Calculated properties

When Sc3AsS2Se4 in Cm (+2.25% strain applied along the [010] axis) is calculated with rVV10, the ΔE vs. the undeformed cell is 3.344 meV per atom and the uniaxial stress (+ tensile, − compressive) is 2.010 GPa.